## reaction Ni(tmeda)Cl* + Al(C2H5)3Cl* → Ni(tmeda)(C2H5)Cl* + Al(C2H5)2Cl* on Al-terminated Ni2Al3(10-11), tmeda: tetramethylethylenediamine
RPBE//rev-vdW-DF2 results
remark: this method puts whole depositions too far uphill; a bond is so stretched that an adsorbate may be little more than its pieces; a pose with a barely broken bond is lower
reaction energy (each species adsorbed separately): 0.71 eV

## surface reaction Al(CH3)2ClF_ads → Al(CH3)2Cl_ads + F_ads on RuAl(110), Al/Ru termination
rev-vdW-DF2 results
remark: this method puts whole depositions too far uphill; an adsorbate has partly split
reaction energy (each species adsorbed separately): 0.22 eV

## α-cristobalite SiO2(101) with 4.9 single silanols per nm², reaction O-V(NEtMe)3* → O-V(NEtMe)(NMeCHMe)* + HNEtMe (hydrogen transfer between ligands; following O-H* + V(NEtMe)4 → O-V(NEtMe)3* + HNEtMe; the grafted V is bonded to one O of the surface), 1.63 nm² cell
RPBE//r2SCAN+rVV10 results
remark: not checked against measurements
reaction energy (to the separated products): 0.98 eV
reaction energy (to the separated products, at the best site found): 0.93 eV
reaction energy (to the adsorbed products, before desorption): 1.12 eV
desorption energy of the gaseous product: -0.15 eV

## *CH3CH2I → *CH2CH2I + *H on CH2CHCH2*-precovered Rh(111), 3.0 CH2CHCH2* nm⁻², surface cell area 1.01 nm²
rev-vdW-DF2 results
remark: not checked against measurements; the layer rearranges into a higher form than its reference, and a lower one may exist; an adsorbed state may be short-lived
reaction energy (each species adsorbed separately): 0.31 eV

## bare monoclinic ZrO2(-111), etch step *OH + *OH → *O + H2O(g) (H2O forming from OH and a neighbouring OH; once the site has reacted with 2 HCl), 1.33 nm² cell
HSE06-D3(BJ)//r2SCAN+rVV10 results
remark: not checked against measurements; other bonds change too; the initial surface may have a lower form
reaction energy (to the separated products, at the best site found): 1.39 eV

## CO2* → CO* + O* on Ir(111) at a CO precoverage of 7.8 nm⁻², surface cell area 1.03 nm²
optB88-vdW//rev-vdW-DF2 results
remark: not checked against measurements; the layer rearranges into a higher form than its reference, and a lower one may exist
reaction energy (each species adsorbed separately): 0.05 eV

## reaction HfCpCl3* + H* → HfCl3* + CpH* on Si-terminated HfSi(210) (axes b < c < a)
RPBE//rev-vdW-DF2 results
remark: this method puts whole depositions too far uphill
reaction energy (each species adsorbed separately): 0.47 eV

## the reaction HCN* → CN* + H* on Al/Cu-terminated η2-CuAl(001) (axes b < c < a)
rev-vdW-DF2 results
remark: not checked against measurements
reaction energy (each species adsorbed separately): -0.13 eV

## clean AlN(10-10), reaction Zn(C2H5)2(g) → ZnC2H5* + C2H5* (dissociative adsorption; ZnC2H5 goes to the N atom and C2H5 to the Al atom) at two bonded surface atoms (bare Al and bare N), 1.23 nm² cell
rev-vdW-DF2//r2SCAN+rVV10 results
remark: not checked against measurements
reaction energy (from the separated reactants to the product): -2.48 eV

## (001)-(2×1) surface of Si with a Ge surface layer one atom thick, clean away from the reaction site, reaction PHC(CH3)3* → PC(CH3)3* + H* (decomposition of an adsorbed fragment; the group's H moves to a surface Ge atom that is three or more bonds from its site, and its P atom bonds to a surface Ge atom that is two bonds from its site) at the two atoms of one dimer (Ge-PHC(CH3)3 and Ge-H), 2.36 nm² surface cell
rev-vdW-DF2//r2SCAN+rVV10 results
remark: not checked against measurements
reaction energy (to the product, at the best site found): 0.05 eV

## GaF3(01-12) with one added GaF3 unit, ligand transfer F* + HCl → Cl* + HF, which hands Cl to the added Ga atom (originally bonded to 6 F), 2.01 nm² cell
RPBE//r2SCAN+rVV10 results
remark: not checked against measurements; a surface atom is also pulled from its site
reaction energy (from the separated reactants to the adsorbed products, before desorption): -1.27 eV

## the reaction Si3H8* → SiH3SiH2* + SiH3* on Si-terminated Mo3Si(110) precovered with 14.8 F per nm², 1.35 nm² cell
rev-vdW-DF2 results
remark: not checked against measurements; the surface itself rearranges; the layer rearranges into a lower form than its reference; it may split as it lands; the layer rearranges into a higher form than its reference, and a lower one may exist; the layer has a lower arrangement that the search missed; may include a further rebuilding of the surface
reaction energy (each species adsorbed separately): -0.01 eV

## NiAl(110) with 4.3 Br per square nanometre adsorbed on its terrace, etch step *NiBr + *Br → NiBr2(g) (the Ni is an adatom, and takes Br from the terrace), 0.92 nm² surface cell
RPBE//r2SCAN+rVV10 results
remark: not checked against measurements
reaction energy (to the adsorbed product in its lowest form found): -0.14 eV

## the reaction acac* + CH3CH2OH* → Hacac* + CH3CH2O* on Pt(111), Hacac: acetylacetone (enol), acac: acetylacetonate
r2SCAN+rVV10//rev-vdW-DF2 results
remark: not checked against measurements
reaction energy (each species adsorbed separately): 0.03 eV

## MoCl5* → MoCl4* + Cl* on I-precovered, Si-terminated tetragonal MoSi2(112) (5.6 I/nm²), surface cell area 1.24 nm²
r2SCAN+rVV10//rev-vdW-DF2 results
remark: this method puts whole depositions too far uphill; the surface itself rearranges; the layer rearranges into a higher form than its reference, and a lower one may exist; the search may have missed a lower arrangement of the layer
reaction energy (each species adsorbed separately): -0.10 eV

## reaction Hf(N(CH3)2)Cp(NH)* → HfCp(NH)* + N(CH3)2* on Hf/N-terminated HfN(100)
RPBE//rev-vdW-DF2 results
remark: this method puts whole depositions too far uphill
reaction energy (each species adsorbed separately): 0.44 eV

## reaction Al(N(CH3)2)(C2H5)* → Al(C2H5)* + N(CH3)2* on Al-terminated D023-ZrAl3(110)
RPBE//rev-vdW-DF2 results
remark: this method puts whole depositions too far uphill
reaction energy (each species adsorbed separately): -0.25 eV

## step N2O* → N2* + O* on p-cymene-precovered Ru(0001) (0.6 p-cymene/nm²), 1.59 nm² cell, cymene: p-cymene
r2SCAN+rVV10//rev-vdW-DF2 results
remark: not checked against measurements
reaction energy (each species adsorbed separately): -2.99 eV

## Si2N2O (amorphous, surface groups per nm²: 1.7 NH2, 3.4 OH, 3.4 NH), etch step (*O)SiF3 + HF(g) + HF(g) → *OH + HF(g) + SiF4(g) (HF breaking the last Si-O back bond, with a second HF as the proton's relay; once the site has reacted with 2 HF; the site also has a dative bond to *NH2), the Si whose 1.77 Å bond is severed, initially bonded to F (1.64, 1.64, 1.67 Å), N (1.75 Å) and O (1.77 Å), simulation cell of 1.18 nm²
RPBE//r2SCAN+rVV10 results
remark: not checked against measurements; its edge-sharing tetrahedra may be unusually reactive; one patch of a glass that a learned potential made; one site of one small amorphous model; the reference surface relaxed to a lower form; the surface is metastable, as it has a lower form
reaction energy (from the separated reactants to the separated products): -1.26 eV

## (110) surface of silicon with every outermost atom terminated by a single fluorine atom, etch step (*Si)(*SiF)SiF2 + H(g) → (*SiF)SiHF2 + *Si• (H• breaking the Si-Si back bond; once the site has reacted with 1 F2), 1.25 nm² surface cell
HSE06-D3(BJ)//r2SCAN+rVV10 results
remark: not checked against measurements
reaction energy (from the separated reactants to the product): -1.93 eV

## Y2O3 with an amorphous structure, reaction Y-O + NH3 → Y-NH2 + H-O of one molecule with one Y-O bond, lowest among the bonds of this kind examined
PBE0-D3(BJ) on r2SCAN+rVV10 geometries results
remark: the same calculation in r2SCAN+rVV10 missed its lab check on reaction energies; a learned potential made the glass; the search is unsure in glasses with a metal; includes a lasting rearrangement of the glass
reaction energy (from the free gas and the empty glass, negative if favourable): -0.91 eV

## SiH2I2* → SiHI2* + H* on Ni/Si-terminated NiSi(111) with 1.9 Me-amd per nm², 1.54 nm² cell, Me-amd: N,N'-dimethylacetamidinate
rev-vdW-DF2 results
remark: not checked against measurements; a pose with a barely broken bond is lower; an adsorbed state may be short-lived; it may split as it lands; the layer rearranges into a higher form than its reference, and a lower one may exist; the search may have missed a lower arrangement of the layer
reaction energy (each species adsorbed separately): -1.25 eV

## rearrangement of adsorbed Ta(CH3O)2(NH2) to adsorbed Ta(CH3OH)(CH3O)(NH) on the N-terminated (10-11) surface of ε-TaN
r2SCAN+rVV10//rev-vdW-DF2 results
remark: this method puts whole depositions too far uphill
reaction energy (each species adsorbed separately): 0.85 eV

## reaction H2* + Br* → HBr* + H* on Si-terminated ZrSi2(021) (axes c < a < b)
optB88-vdW//rev-vdW-DF2 results
remark: not checked against measurements
reaction energy (each species adsorbed separately): 1.04 eV